Computed values

Task: estimate the DFT (PBEsol) result for the band of the rock of CH2 bonded to C and N (mixed with the rock of CH3 bonded to C; one mode per cell) at the reacting site before the step (O)2Hf(NEtMe)2* + H2O → (O)2Hf(NEtMe)(OH)* + HNEtMe (earlier: Hf(NEtMe)4 binds at O-H and loses NEtMe as HNEtMe, then the grafted group loses NEtMe as HNEtMe to another O-H) on amorphous SiO2 surface with 4.1 OH groups per nm² (1.5 nm² cell) (remark: such values missed their lab check in r2SCAN+rVV10; one small patch, and a learned potential made the glass).
Answer: harmonic vibrational frequency 763 cm⁻¹